Computed values

Task: estimate the r2SCAN+rVV10 result for Ba₃Pb₆Te₂Se₇ (P3̄1m, #162).
Answer: density 6.99 g/cm³, energy above competing phases 25 meV/atom and cohesive energy 3.91 eV/atom

Task: estimate the PBEsol result for Zr₂Ni₂Cu₅ (C2/m, #12).
Answer: density 8.65 g/cm³, energy above competing phases 3 meV/atom and states at Fermi level 0.63 per eV per atom